compound; symmetry; case; functional; remark; result
amorphous phase of In-Ga-Zn-O with 2:1:2 cation stoichiometry; -; "In atom (neighbours O at 2.02, 2.06, 2.07 and 2.21 Å; nearest metal Zn at 3.22 Å; 4.46 Å from the defect) at an O vacancy (charge +1; the missing O was bonded to 1 In and 3 Zn; nearest metals In at 2.2 Å, Zn at 2.2 Å, Zn at 2.3 Å, Zn at 2.5 Å and Zn at 3.7 Å)"; LAK on r2SCAN geometries; "not checked against measurements; a learned potential made the glass; it may ionize in a larger cell; the isotropic part lacks core polarization; this form is never the stable one in HSE06"; "¹¹⁵In hyperfine tensor average (Axx + Ayy + Azz)/3 66.4 MHz; principal value of A(¹¹⁵In) with the smallest magnitude 64.1 MHz; principal ¹¹⁵In hyperfine coupling constant of intermediate magnitude 64.4 MHz; ¹¹⁵In hyperfine coupling tensor principal component (largest in magnitude) 70.8 MHz"
cubic boron nitride (BN); F-43m, #216; As-on-N substitution, under the most favourable growth conditions for the dopant, Δμ_As = 0 eV and Δμ_N = -2.39 eV relative to the elemental phases; r2SCAN with HSE06 band edges; "not converged with the cell's size; not checked against measurements"; "defect formation energy of the +2 charge state for EF at the valence band edge 6.24 eV; defect formation energy of the +1 charge state for EF at the valence band edge 6.57 eV; defect formation energy of the 0 charge state for EF at the valence band edge 7.65 eV; ΔHf (EF = E_VBM + Eg/2) 7.65 eV"
amorphous HfO2 with 6.7 OH per nm²; -; "reaction O-H* + Hf(MeCp)2Me2 → O-Hf(MeCp)2Me* + CH4 (Hf(MeCp)2Me2 = dimethylbis(methylcyclopentadienyl)hafnium) at a full inhibitor layer of (dimethylamino)trimethylsilane (bound by SiMe3(NMe2) + H* → SiC3H9* + C2H7N; 2.5 per nm²), less one molecule per cell,, 1.19 nm² cell"; r2SCAN+rVV10; "not checked against measurements; one patch of a glass that a learned potential made"; "ETS relative to the separated reactants 0.36 eV; barrier height measured from the adsorbed state 1.42 eV; ΔE‡ shift of the TS level by the inhibitor (inhibited − uninhibited, best site on each) 0.88 eV"
zinc-blende boron monophosphide; F-43m, #216; interstitial Co, chemical potentials referenced to the elemental phases; r2SCAN with HSE06 band edges; "a lower state may be missing; not checked against measurements"; "ΔHf (EF = E_VBM + Eg/2) 3.29 eV; favored charge state for the Fermi level at the gap center 0.00 e"
a-InGaZnO4 at a low density of 4.75 g/cm³; -; "O atom (neighbours Zn at 1.91 Å (which has 3 O), In at 2.07 Å (5 O), In at 2.15 Å (3 O); 2.88 Å from the defect) at an O vacancy holding one H (charge 0; as H on metal; the missing O was bonded to 2 In, 1 Ga and 1 Zn; nearest metals Zn at 2.0 Å, Ga at 2.2 Å, In at 2.6 Å, In at 2.9 Å and Ga at 3.2 Å)"; HSE06 on r2SCAN geometries; "not checked against measurements; a learned potential made the glass; this form is never the stable one in HSE06"; "one-third of the trace of the ¹⁷O hyperfine tensor -137 MHz; ¹⁷O hyperfine principal value (smallest in magnitude) -127 MHz; ¹⁷O hyperfine principal value (intermediate in magnitude) -127 MHz; largest-magnitude principal value of the ¹⁷O hyperfine tensor -155 MHz"
S substituting for Al at the coincidence interface of IrAl(110) with Ta-terminated WC-type TaN(0001); -; one solute atom per 1.14 nm², matched at 9:16 surface cells, rotated by 5.9°, TaN strained by -0.4% and -4.2%; r2SCAN meta-GGA; "this method missed its lab check; an idealized interface, with no sites tried inside the TaN; the host has moments that may be an artifact; the conductor would break within itself first"; "Rice-Wang ΔW_sep per solute, solute retained on the cleaved IrAl surface (< 0 embrittling) -1.28 eV; change in interfacial work of separation ΔW_sep per area, solute on the IrAl side after fracture -0.18 J/m^2"
Y-doped rutile TiO2 with 2 Y replacing Ti and 1 O vacancy per 8 formula units; -; most stable of the arrangements considered, (001) epilayer, -2% equibiaxial strain, symmetry Imm2, ideal rutile lattice directions (a ≤ b), one domain at 0 K, strain held constant; r2SCAN+rVV10 with PBEsol's Born charges and ε∞; "this method missed its lab check; undoped rutile TiO2 comes out much too soft"; "Tr(ε_static)/3 43.3; out-of-plane static dielectric constant 55.1; static dielectric constant along a 37.5; static εr along b 37.5; static dielectric constant along c 55.1"
NiSi; Pnma; interstitial N, under 1 bar of N2, if no compound forms; PBEsol on rescaled r2SCAN geometries; not checked against measurements; "log10 of the nitrogen solubility (atoms per host atom) at 100 °C -28.6; log10 of the nitrogen solubility (atoms per host atom) at 400 °C -18.1; log10 of the nitrogen solubility (atoms per host atom) at 800 °C -13.1"
anatase TiO2 supercell of 8 formula units with 4 Sc and 4 Sb substituting for Ti; -; space group I-4m2, lowest-energy configuration sampled, fully relaxed at zero pressure, a ≤ b in the parent anatase frame, single domain, strain held fixed, 0 K; DFT (PBEsol); the same calculation in r2SCAN+rVV10 missed its lab check; "secant permittivity along b between ±1 MV/cm 11.2; change in polarization along b on applying 1 MV/cm 0.90 μC cm⁻²; energy storage density at 1 MV/cm along b 0.45 J/cm³"
SiHOC(CH3)(CHC(CH3)(O))* → acac* + SiH* on Ru(10-15); -; acac: acetylacetonate; r2SCAN+rVV10//rev-vdW-DF2; "not checked against measurements; a bond is so stretched that an adsorbate may be little more than its pieces"; reaction energy E_rxn, non-interacting separate adsorbates -0.54 eV
single N-for-O substitution in an amorphous oxide with cation composition In:Ga:Zn = 3:1:1; -; O site, original bond lengths 1.83 Å (Ga), 2.07 Å (In), 2.20 Å (In); HISS; "a learned potential made the glass; not checked against measurements, and a related check on crystals missed; a single hole may be bound too weakly; one site in one model"; "Ec − ε(+/0) 1.30 eV; Ec − ε(0/-) 0.37 eV; ε(+/0) − Ev 1.77 eV; ε(0/-) − Ev 2.70 eV"
wurtzite AlN with Hf on 6.25% of the cation sites and compensating vacancies on 2.08% of the cation sites; -; stress-free, one quasi-random Al44Hf3N48 cell, uniform polarization reversal through the layered hexagonal structure; r2SCAN+rVV10; -; "V‡ per cation site 20.11 Å^3; ratio of lattice constants c/a at the transition state 1.290; calculated energy band gap (at the transition state) 3.38 eV"
tetragonal copper dialuminide (CuAl2); I4/mcm, #140; randomly distributed Cu vacancies, 19% of Cu sites, equivalent to 6.2 per 100 total lattice sites; DFT (PBEsol); -; "typical nearest-neighbour Cu–Cu separation 2.42 Å; typical nearest-neighbor distance from Cu to Al 2.52 Å; typical nearest-neighbour Al–Al separation 2.71 Å"
Gd- and Ta-codoped o-HfO2 (Pca2₁), Gd at 3.12% and Ta at 3.12% of the cation sublattice; -; zero stress, single Hf30GdTaO64 SQS, single domain, axis 1 ∥ long axis, axis 3 ∥ P (fluorite reference); DFT-LDA; not checked against measurements; "stiffness tensor element c44 95 GPa; stiffness tensor element c55 100 GPa; stiffness tensor element c66 142 GPa"
reaction CH3F(g) + e⁻ → CH2F⁺(g) + H⁻(g) + e⁻; -; -; B2GP-PLYP-D3(BJ)//ωB97X-D3(BJ); not checked against measurements; minimum energy thermochemically required for the reaction at 0 K 12.71 eV
dissociation of adsorbed SiHCH2CHCH2 into adsorbed SiCH2CHCH2 and H on the Co/Si-terminated CoSi(100) surface; -; -; optB88-vdW//rev-vdW-DF2; the same calculation in rev-vdW-DF2 missed its lab check; transition-state energy relative to the adsorbed reactant 0.31 eV
a (100) superlattice of rutile TiO2 and ZrO2; -; 2 and 2 cation planes in turn, stress-free, space group Pc; r2SCAN+rVV10; not checked against measurements; "mean bond distance around Ti 1.930 Å; smallest nearest-neighbor distance around Ti 1.844 Å; Ti-site ECoN 5; maximum atomic displacement of Ti relative to its ideal position 0.24 Å; mean bond distance around Zr 2.087 Å; smallest nearest-neighbor distance around Zr 2.070 Å"
gaseous Te(SiH3)Cl; -; name: chloro(silyl)tellurium; binary-encounter-Bethe (BEB) theory on Hartree-Fock orbitals with an ωB97M-V threshold; not checked against measurements; "Maxwellian-averaged ionization rate coefficient at an electron temperature of 2 eV 6.1e-16 m³/s; Maxwellian-averaged ionization rate coefficient at an electron temperature of 3 eV 4.1e-15 m³/s; Maxwellian-averaged ionization rate coefficient at an electron temperature of 5 eV 2.3e-14 m³/s; Maxwellian-averaged ionization rate coefficient at an electron temperature of 10 eV 1e-13 m³/s"
hydroxylated monoclinic ZrO2(-111), with 4.5 bridging OH per nm²; -; band of the O-H stretch of OH bonded to Hf and Zr (one mode per cell) at the reacting site after the step O-H* + HfCl4 → O-HfCl3* + HCl, 1.3 nm² cell; r2SCAN+rVV10; the product may have lower forms; "mean bond length ⟨r⟩ of the stretching bonds 0.962 Å; Cartesian interatomic force constant along the bond 49.0 eV/Å²"
isolated Nb⁰–Tc⁰ atom pair; -; lowest-energy state found, with respect to the isolated atoms; scalar-relativistic LDA; not checked against measurements; "energy relative to the separated atoms at R = 0.3 Å 10495.8 eV; energy relative to the separated atoms at R = 0.35 Å 7131.2 eV; energy relative to the separated atoms at R = 0.4 Å 5059.2 eV; energy relative to the separated atoms at R = 0.45 Å 3544.4 eV; energy relative to the separated atoms at R = 0.5 Å 2548.9 eV; energy relative to the separated atoms at R = 0.6 Å 1430.5 eV"
elemental silicon-I; -; C on a lattice site complexed with the vacancy, most stable geometry for each charge state; DD-r2SCAN; the spin is unsure; "lowest principal value of the force dipole tensor at defect charge q = 0 (positive when it dilates the crystal) -32.3 eV; intermediate principal elastic dipole component, charge 0 (sign convention: positive = expansive) -16.1 eV; maximum eigenvalue of the elastic dipole tensor Pij for q = 0 (positive = expansive) -4.6 eV"
CH3I on the (111) surface of iridium; -; -; detailed balance with unit sticking on rev-vdW-DF2; this method missed its lab check on binding energies; "base-10 logarithm of the desorption rate constant in s⁻¹ at 200 °C 4.8; base-10 logarithm of the desorption rate constant in s⁻¹ at 300 °C 6.5; base-10 logarithm of the desorption rate constant in s⁻¹ at 400 °C 7.8"
Ti(NH2)Cl* → TiCl* + NH2* on N/Ti-terminated TiN(100); -; -; harmonic transition-state theory on rev-vdW-DF2; this method missed its lab check on barriers; "log10 of the forward rate constant in s⁻¹ at 200 °C -9.1; log10 of the forward rate constant in s⁻¹ at 300 °C -5.3; log10 of the forward rate constant in s⁻¹ at 400 °C -2.6; log10 of the backward rate constant in site⁻¹ s⁻¹ at 300 °C and unit coverages 10.8"
acid-assisted hydrolytic rupture of the Si–Cl bond in SiH(SiH3)2–Cl (a cluster mimicking halogen-etched silicon) by the H3O⁺ ion in aqueous media; -; reactants plus 3 explicit H2O, etchant conc. 1 M, direct non-adduct route; LC-ωPBE-D3(BJ)/SMD//B3LYP-D4; "this method missed its lab check; the change with temperature is unreliable; probably too high, as the hydronium must stay beside the bond"; "per-bond log10 TST rate (rate in s⁻¹) for 1 M etchant at T = 80 °C -4.9; per-bond log10 TST rate (rate in s⁻¹) for 1 M etchant at T = 160 °C -3.5"